Computed values

rock-salt ZrN (Fm-3m), (001) surface, 18.2 Å film; DFT (PBE); density of states within about 0.2 eV of the Fermi level 0.317 states/eV per atom
tetragonal RhLaSi3 (100) surface (No. 107), 8.5 Å film; DFT (PBEsol); density of states within about 0.2 eV of the Fermi level 0.453 states/eV per atom